Computed values

* ordered Zn₀.₂₅Hg₀.₇₅Te in Amm2, no. 38: DFT (LDA) V/N 31.6 Å³/atom